Simulation summary

ferroelectric orthorhombic HfO2, interstitial Pd atom (Pd_i) / r2SCAN with HSE06 band edges (remark: a lower state may be missing; less sure for a partly filled d or f shell; an unsure finite-size correction; the host's gap may be too narrow) / (4+/2+) CTL above the VBM: 1.21 eV / (4+/2+) CTL below the CBM: 4.87 eV
wurtzite GaN with 50% Gd on the cation sublattice, stress-free, one quasi-random Ga24Gd24N48 cell, uniform polarization reversal through the layered hexagonal structure / DFT (r2SCAN) (remark: the same calculation in r2SCAN+rVV10 missed its lab check; real films switch at far lower fields) / intrinsic switching field from the maximum slope of the energy path, forward: 15.5 MV/cm / theoretical intrinsic coercivity from the steepest slope of the polarization-reversal path, backward: 20.5 MV/cm